[rev-vdW-DF2] HF adsorbed on W(110), with half a layer of O in threefold hollows (2×1), coverage 0.88 per nm², intact: shortest bond from adsorbate F to surface W = 2.51 Å